Calculations on Hf2ZrSnN in Cmcm with r2SCAN yield a ΔE_f of -1.05 eV atom⁻¹. With HSE06, we obtain for IrSiAs in Pmn2_1 a calculated min. direct gap of 0.85 eV. With BEEF-vdW against the same mixture, we obtain for KNa2S in P-3m1 (compare: mixture) a BEEF-vdW energy relative to the mixture of competing phases of 77 meV/atom. Experimentally, PbTeO3 (plumbotellurite, α, orthorhombic) has a density of 7.2 g/cm³. Calculations on PbTeO3 in P21/m with PBE yield a mass density of 6.69 g/cm^3, a decomposition energy ΔE_d (compound minus competing phases) of 24 meV/atom and an atomisation energy per atom of 4.02 eV atom⁻¹. Calculations on Pd5AgP in P4/mmm with phonons alone in r2SCAN, at 300 K yield a r2SCAN electron mean free path at 300 K of 14.5 nm. With r2SCAN, we obtain for CaNiSi2 in Cmcm an atomic volume of 16.7 A^3/atom. Calculations on InPb3 in R-3m with r2SCAN yield a net spin moment of 0.00 μ_B/atom. With HSE06, we obtain for RaAc2Sn2GeO10 in P4/mmm a calculated min. direct gap of 3.77 eV and a mass density of 8.18 g/cm^3.